Calculated properties

According to r2SCAN+rVV10, NH2 adsorbed on InP(100)-(2×2), ending in P dimers with one H each (coverage 0.72 per nm², intact) (remark: a self-trapped state could be lower; the gap nearly closes, so it's sensitive to the cell and method; at best metastable, as a reacted form is lower in r2SCAN+rVV10) has a surface distortion energy of 0.44 eV, an energy cost of distorting the adsorbate from its free geometry to its adsorbed geometry of 0.05 eV, an interaction energy between the distorted adsorbate and distorted surface of -1.96 eV, an E_ads,nl (nonlocal dispersion part of the adsorption energy) of -0.10 eV, a change in zero-point vibrational energy on adsorption of 0.19 eV and a largest harmonic wavenumber of the adsorbed species of 3598 cm^-1.

According to r2SCAN+rVV10, TMGa on the bare GaP(110) surface (coverage 0.80 × 10¹⁴ cm⁻², molecular state) (remark: at best metastable, as a reacted form is lower in r2SCAN+rVV10) has a surface distortion energy of 0.17 eV, an energy cost of distorting the adsorbate from its free geometry to its adsorbed geometry of 0.44 eV, an interaction energy between the distorted adsorbate and distorted surface of -1.73 eV and an E_ads,nl (nonlocal dispersion part of the adsorption energy) of -0.38 eV.

At the r2SCAN+rVV10 level, O₂ on the clean W-terminated WC(0001) surface (coverage 1.14 × 10¹⁴ cm⁻², molecular state) (remark: at best metastable, as a reacted form is lower in r2SCAN+rVV10) shows a surface distortion energy of 0.22 eV, an energy cost of distorting the adsorbate from its free geometry to its adsorbed geometry of 0.10 eV, an interaction energy between the distorted adsorbate and distorted surface of -1.20 eV, an E_ads,nl (nonlocal dispersion part of the adsorption energy) of -0.13 eV, a change in zero-point vibrational energy on adsorption of 0.04 eV and a largest harmonic wavenumber of the adsorbed species of 1274 cm^-1.

At the r2SCAN+rVV10 level, the O₃ adsorbate on a bare (001)-oriented slab of β-Mo₂N-structured tetragonal W₂N (coverage 0.68 × 10¹⁴ cm⁻², molecular state) (remark: the surface is metastable, as it has a lower form; at best metastable, as a reacted form is lower in r2SCAN+rVV10) shows a surface distortion energy of 0.38 eV, an energy cost of distorting the adsorbate from its free geometry to its adsorbed geometry of 1.41 eV, an interaction energy between the distorted adsorbate and distorted surface of -7.56 eV, an E_ads,nl (nonlocal dispersion part of the adsorption energy) of -0.28 eV, a change in zero-point vibrational energy on adsorption of 0.02 eV and a largest harmonic wavenumber of the adsorbed species of 792 cm^-1.

At the r2SCAN+rVV10 level, CO2 adsorbed on θ-TaN(0001), with a full layer of NH in the places of the next N (coverage 1.12 per nm², intact) (remark: an idealized termination) shows a surface distortion energy of 0.01 eV, an energy cost of distorting the adsorbate from its free geometry to its adsorbed geometry of 0.00 eV, an interaction energy between the distorted adsorbate and distorted surface of -0.21 eV, an E_ads,nl (nonlocal dispersion part of the adsorption energy) of -0.14 eV, a change in zero-point vibrational energy on adsorption of 0.01 eV and a largest harmonic wavenumber of the adsorbed species of 2401 cm^-1.

At the r2SCAN+rVV10 level, the GeH₄/GaN(101̄0) adsorption system with a bare substrate (coverage 1.01 × 10¹⁴ cm⁻², molecular state) (remark: at best metastable, as a reacted form is lower in r2SCAN+rVV10) shows a surface distortion energy of 0.04 eV, an energy cost of distorting the adsorbate from its free geometry to its adsorbed geometry of 0.06 eV, an interaction energy between the distorted adsorbate and distorted surface of -0.61 eV, an E_ads,nl (nonlocal dispersion part of the adsorption energy) of -0.19 eV, a change in zero-point vibrational energy on adsorption of 0.03 eV and a largest harmonic wavenumber of the adsorbed species of 2214 cm^-1.

At the r2SCAN+rVV10 level, GeH₄ adsorbed on hydroxylated rutile SnO₂(110), with 4.7 terminal OH and 4.7 bridging OH per nm² (coverage 0.78 × 10¹⁴ cm⁻², molecular state) shows a surface distortion energy of 0.00 eV, an energy cost of distorting the adsorbate from its free geometry to its adsorbed geometry of 0.00 eV, an interaction energy between the distorted adsorbate and distorted surface of -0.24 eV, an E_ads,nl (nonlocal dispersion part of the adsorption energy) of -0.17 eV, a change in zero-point vibrational energy on adsorption of 0.03 eV and a largest harmonic wavenumber of the adsorbed species of 2172 cm^-1.

At the r2SCAN+rVV10 level, EtSH adsorbed on bare tetragonal SrTiO3(001), SrO-ended (coverage 0.83 × 10¹⁴ cm⁻², molecular state) (remark: the real surface's reconstruction is left out; at best metastable, as a reacted form is lower in r2SCAN+rVV10) shows a surface distortion energy of 0.02 eV, an energy cost of distorting the adsorbate from its free geometry to its adsorbed geometry of 0.02 eV, an interaction energy between the distorted adsorbate and distorted surface of -0.71 eV and an E_ads,nl (nonlocal dispersion part of the adsorption energy) of -0.26 eV.

According to r2SCAN+rVV10, atomic N adsorbed on α-cristobalite SiO₂(101) with 4.9 NH₂ per nm² (areal density of adsorbates: 0.61 nm⁻²) (remark: the surface is metastable, as it has a lower form; at best metastable, as a reacted form is lower in r2SCAN+rVV10) has a surface distortion energy of 0.50 eV, an interaction energy between the distorted adsorbate and distorted surface of -0.82 eV, an E_ads,nl (nonlocal dispersion part of the adsorption energy) of -0.09 eV, a change in zero-point vibrational energy on adsorption of 0.07 eV and a largest harmonic wavenumber of the adsorbed species of 948 cm^-1.

At the r2SCAN+rVV10 level, EtOH adsorbed on GaAs(100)-(2×2), ending in As dimers with one H each (coverage 0.78 × 10¹⁴ cm⁻², molecular state) shows a surface distortion energy of 0.01 eV, an energy cost of distorting the adsorbate from its free geometry to its adsorbed geometry of 0.01 eV, an interaction energy between the distorted adsorbate and distorted surface of -0.49 eV and an E_ads,nl (nonlocal dispersion part of the adsorption energy) of -0.21 eV.

According to r2SCAN+rVV10, RuCp2 adsorbed on bare zinc-blende ZnS(110) (coverage 0.82 × 10¹⁴ cm⁻², molecular state) has a surface distortion energy of 0.16 eV, an energy cost of distorting the adsorbate from its free geometry to its adsorbed geometry of 0.05 eV, an interaction energy between the distorted adsorbate and distorted surface of -0.91 eV and an E_ads,nl (nonlocal dispersion part of the adsorption energy) of -0.43 eV.

According to r2SCAN+rVV10, SiH(CH3)3 adsorbed on the bare (110) surface of Ta (coverage 0.81 × 10¹⁴ cm⁻², molecular state) (remark: at best metastable, as a reacted form is lower in r2SCAN+rVV10) has a surface distortion energy of 0.05 eV, an energy cost of distorting the adsorbate from its free geometry to its adsorbed geometry of 0.10 eV, an interaction energy between the distorted adsorbate and distorted surface of -1.00 eV and an E_ads,nl (nonlocal dispersion part of the adsorption energy) of -0.36 eV.

According to r2SCAN+rVV10, NH₂ adsorbed on a clean 4H-SiC (112̄0) slab (coverage 0.93 × 10¹⁴ cm⁻², molecular state) has a surface distortion energy of 0.98 eV, an energy cost of distorting the adsorbate from its free geometry to its adsorbed geometry of 0.03 eV, an interaction energy between the distorted adsorbate and distorted surface of -4.46 eV, an E_ads,nl (nonlocal dispersion part of the adsorption energy) of -0.12 eV, a change in zero-point vibrational energy on adsorption of 0.19 eV and a largest harmonic wavenumber of the adsorbed species of 3592 cm^-1.

At the r2SCAN+rVV10 level, MoO₂Cl₂ adsorbed on Br-terminated Si(100)-(2×1) with one Br per dimer atom (coverage 0.85 × 10¹⁴ cm⁻², molecular state) (remark: at best metastable, as a reacted form is lower in r2SCAN+rVV10) shows a surface distortion energy of 0.00 eV, an energy cost of distorting the adsorbate from its free geometry to its adsorbed geometry of 0.00 eV, an interaction energy between the distorted adsorbate and distorted surface of -0.34 eV, an E_ads,nl (nonlocal dispersion part of the adsorption energy) of -0.23 eV, a change in zero-point vibrational energy on adsorption of 0.01 eV and a largest harmonic wavenumber of the adsorbed species of 1032 cm^-1.

According to r2SCAN+rVV10, acetylacetone (enol) adsorbed on β-Si3N4(0001) with 6.0 Cl and 6.0 NH per nm² (coverage 0.67 × 10¹⁴ cm⁻², molecular state) has a surface distortion energy of 0.00 eV, an energy cost of distorting the adsorbate from its free geometry to its adsorbed geometry of 0.01 eV, an interaction energy between the distorted adsorbate and distorted surface of -0.43 eV and an E_ads,nl (nonlocal dispersion part of the adsorption energy) of -0.28 eV.

At the r2SCAN+rVV10 level, the Mo(CO)₆/AlN(101̄0) adsorption system with a bare substrate (coverage 1.08 × 10¹⁴ cm⁻², molecular state) (remark: a bond of the surface opens) shows a surface distortion energy of 4.43 eV, an energy cost of distorting the adsorbate from its free geometry to its adsorbed geometry of 6.18 eV, an interaction energy between the distorted adsorbate and distorted surface of -14.55 eV and an E_ads,nl (nonlocal dispersion part of the adsorption energy) of -0.70 eV.

According to r2SCAN+rVV10, adsorbed H₂O₂ on the hydroxylated (001) surface of monoclinic HfO₂, with 7.6 bridging OH groups per nm² (coverage 0.95 × 10¹⁴ cm⁻², molecular state) has a surface distortion energy of 0.33 eV, an energy cost of distorting the adsorbate from its free geometry to its adsorbed geometry of 0.15 eV, an interaction energy between the distorted adsorbate and distorted surface of -1.77 eV, an E_ads,nl (nonlocal dispersion part of the adsorption energy) of -0.20 eV, a change in zero-point vibrational energy on adsorption of 0.07 eV and a largest harmonic wavenumber of the adsorbed species of 3732 cm^-1.